1. IrGe2 [Fm-3m], (1 1 0) slab, film 8.4 angstroms in thickness: HSE06 computed E_g 0.00 eV
2. Au4HfMg3 [P4/mmm], (1 1 0) slab, film 11.4 angstroms in thickness: r2SCAN DOS within ~0.2 eV of E_F 0.487 states/eV per atom
3. AlB2As3 [I-4m2], (1 0 0) slab, film 8.9 angstroms in thickness: HSE06 (remark: doubtful: so small a gap may close between the k-points) computed E_g 0.04 eV
4. Ti5Ge2Sb [I4/mcm], Va_Sb^{0}, vs. pure elements, 32 atoms/cell: r2SCAN ΔE_f 5.10 eV
5. Co2Te2ClBr [Pmm2], ultrathin sheet, layer count 1: r2SCAN+rVV10 magnetization M 0.04 Bohr magnetons per atom
6. Ba4Se3Te [I4/mmm]: r2SCAN computed E_g 2.24 eV
7. GaFeCsF6 [P312], (11-20) slab, film 10.8 angstroms in thickness: HSE06 computed E_g 3.63 eV
8. NiLaAs2 [P4/nmm], (1 0 0) slab, film 5.9 angstroms in thickness: HSE06 work function φ 3.66 eV